Calculated properties

HSE06 on r2SCAN geometries run on amorphous InGaZnO4 of low density (4.75 g/cm³), O atom (bonded to 2 In and 1 Ga; 2.94 Å from the defect) at an O vacancy (charge 0; the missing O was bonded to 2 Ga and 1 Zn; nearest metals Zn at 1.3 Å, Ga at 1.6 Å, Ga at 1.7 Å, Ga at 3.5 Å and In at 3.8 Å) (remark: such values missed their lab check; a learned potential made the glass) finished: NQCC C_Q for ¹⁷O = 5.03 MHz